Q: What does r2SCAN give for an O atom (bonded to 1 Ga and 2 Zn; 3.33 Å from the defect) at an O vacancy with one H 2.4 Å away (charge -1; as H on metal; the missing O was bonded to 1 Ga and 3 Zn; the metals nearest to the vacant site are Zn at 1.6 Å, Ga at 1.8 Å, Zn at 2.0 Å, Zn at 2.5 Å and Zn at 3.5 Å) in amorphous oxide of Ga and Zn in the atomic ratio 1:2 (remark: such values missed their lab check; a learned potential made the glass; metals trap two of the electrons, and in HSE06 such forms are almost never as stable as charge +1)?
A: The ¹⁷O QCC (C_Q) is 4.15 MHz and the EFG asymmetry parameter η is 0.39.

Task: estimate the LAK on r2SCAN geometries result for an O atom (bonded to 1 In and 3 Zn; 2.96 Å from the defect) at an O vacancy holding one H (charge +1; as H on metal; the missing O was bonded to 4 Zn; nearest metals Zn at 1.9 Å, Zn at 2.0 Å, Zn at 2.0 Å, Zn at 2.6 Å and In at 3.0 Å) in amorphous oxide of In and Zn in the atomic ratio 1:5 (remark: such values missed their lab check; a learned potential made the glass).
Answer: ¹⁷O QCC (C_Q) 2.24 MHz

Task: estimate the r2SCAN result for an O atom (bonded to 2 In and 2 Zn at 1.98 to 2.25 Å) in a-In–Ga–Zn–O with cation ratio In:Ga:Zn = 5:1:6 (defect-free, quenched sample 7) (remark: such values missed their lab check; a learned potential made the glass).
Answer: ¹⁷O QCC (C_Q) -1.40 MHz and EFG asymmetry parameter η 0.70

Task: estimate the LAK on r2SCAN geometries result for an O atom (bonded to 1 In, 1 Ga and 2 Zn; 3.13 Å from the defect) at interstitial H (charge -1; as H on metal; nearest metals Zn at 1.6 Å, Zn at 1.8 Å, In at 2.6 Å, Ga at 3.1 Å and Ga at 3.4 Å) in a-In–Ga–Zn–O with cation ratio In:Ga:Zn = 2:3:1 (remark: such values missed their lab check; a learned potential made the glass; usually not the lowest form at this charge; includes a lasting rearrangement of the glass).
Answer: ¹⁷O QCC (C_Q) 1.84 MHz

Task: estimate the r2SCAN result for an O atom (bonded to 3 In and 1 Ga at 1.84 to 2.49 Å) in a-In–Ga–Zn–O with cation ratio In:Ga:Zn = 3:1:1 (defect-free, quenched sample 5) (remark: such values missed their lab check; a learned potential made the glass; the sign means little, as η is near 1).
Answer: ¹⁷O QCC (C_Q) 3.59 MHz and EFG asymmetry parameter η 0.96

Q: What does LAK on r2SCAN geometries give for an O atom (bonded to 2 In and 1 Ga; 2.78 Å from the defect) at an O vacancy (charge 0; the missing O was bonded to 2 In and 1 Ga; nearest metals In at 1.9 Å, In at 2.1 Å, Ga at 2.1 Å, In at 3.4 Å and In at 3.5 Å) in amorphous oxide of In and Ga in the atomic ratio 3:1 (remark: such values missed their lab check; a learned potential made the glass; it may ionize in a larger cell)?
A: The ¹⁷O QCC (C_Q) is 5.39 MHz.

Task: estimate the HSE06 on r2SCAN geometries result for an O atom (bonded to 3 In and 1 Zn at 2.09 to 2.39 Å) in a-In–Ga–Zn–O with cation ratio In:Ga:Zn = 3:2:1 (defect-free, quenched sample 6) (remark: such values missed their lab check; a learned potential made the glass; the sign means little, as η is near 1).
Answer: ¹⁷O QCC (C_Q) 2.77 MHz

Q: What does LAK on r2SCAN geometries give for an O atom (bonded to 2 In and 2 Zn; 3.22 Å from the defect) (the higher in coupling of 2 such) at an O vacancy holding two H (charge 0; as two H on metals; the missing O was bonded to 2 In and 1 Zn; nearest metals Zn at 2.0 Å, In at 2.1 Å, Zn at 2.9 Å, In at 3.1 Å and Zn at 3.4 Å) in a-In–Ga–Zn–O with cation ratio In:Ga:Zn = 2:1:2 (remark: such values missed their lab check; a learned potential made the glass; includes a lasting rearrangement of the glass)?
A: The ¹⁷O QCC (C_Q) is 3.54 MHz.

Task: estimate the HSE06 on r2SCAN geometries result for an O atom (bonded to 4 In; 2.67 Å from the defect) at interstitial H (charge +1; as a hydroxyl; nearest metals Zn at 2.6 Å, In at 2.6 Å, In at 2.7 Å, In at 2.7 Å and In at 2.8 Å) in a-In–Ga–Zn–O with cation ratio In:Ga:Zn = 5:1:3 (remark: such values missed their lab check; a learned potential made the glass).
Answer: ¹⁷O QCC (C_Q) -1.30 MHz

Q: What does r2SCAN give for an O atom (bonded to 4 In; to 3 In without the defect; 3.06 Å from the defect) at interstitial H (charge -1; as a hydroxyl; nearest metals In at 2.6 Å, In at 2.7 Å, In at 2.7 Å, In at 2.9 Å and In at 2.9 Å) in In2O3 with an amorphous structure (remark: such values missed their lab check; a learned potential made the glass; metals trap two of the electrons, and in HSE06 such forms are almost never as stable as charge +1; includes a lasting rearrangement of the glass)?
A: The ¹⁷O QCC (C_Q) is 1.39 MHz and the EFG asymmetry parameter η is 0.60.

Q: What does r2SCAN give for an O atom (bonded to 4 In at 2.13 to 2.28 Å) (the higher in coupling of 2 such) in a-In–Ga–Zn–O with cation ratio In:Ga:Zn = 10:1:1 (defect-free, quenched sample 6) (remark: such values missed their lab check; a learned potential made the glass)?
A: The ¹⁷O QCC (C_Q) is 1.43 MHz and the EFG asymmetry parameter η is 0.13.

Q: What does r2SCAN give for an O atom (bonded to 4 In at 2.06 to 2.36 Å) in amorphous In-Ga oxide (In:Ga = 2:1) (defect-free, quenched sample 4) (remark: such values missed their lab check; a learned potential made the glass)?
A: The ¹⁷O QCC (C_Q) is 1.42 MHz and the EFG asymmetry parameter η is 0.36.